DFT results

SiC2 (space group P-3m1) (-0.5% biaxial strain in the (0001) plane) was studied in r2SCAN, where its average volume per atom equals 9.1 A^3/atom.
Within PBE, PbSc2ZrO6 (space group R32, #155) is found to have an E_form of -2.82 eV per atom.
Pb2STe (space group Pmm2) (-1.5% biaxial strain in the (100) plane) was studied in PBEsol, where its average volume per atom equals 30.0 A^3/atom.
LiCrF4 (space group I41/amd, #141) was studied in PBE+U, where its average volume per atom equals 11.5 A^3/atom.
Y3AlO6 (space group R3, #146) was studied in MACE-MPA-0 (machine-learned potential), where its average volume per atom equals 13.0 A^3/atom.
Within PBE+U, SrTa2V2O11 (space group R-3m, #166) is found to have an average volume per atom of 15.6 A^3/atom.
InAlSe3 (space group R-3) was studied in PET-OMAD-S (machine-learned potential), where its E_form equals -0.63 eV per atom.
CoPt2Ni (space group R-3m, #166) was studied in SCAN (remark: doubtful: it includes the strain energy of another functional's geometry), where its E_form equals -0.16 eV per atom.
Co2NF (space group P-4m2, #115) was studied in PET-MAD-S 1.6 (machine-learned potential), where its bulk elastic modulus equals 149 GPa.
Within PBEsol+D3(BJ), BaZnC2O6 (space group R-3m, #166) is found to have an average volume per atom of 11.9 A^3/atom.
RbBiO3 (space group Pm-3m) was studied in PW91, where its average volume per atom equals 16.4 A^3/atom.
Within HSE06@PBE, GaAl2PAs2 (space group P3m1) (+2.25% biaxial strain in the (0001) plane, other dimensions held) is found to have a calculated minimum direct band gap of 1.442 eV.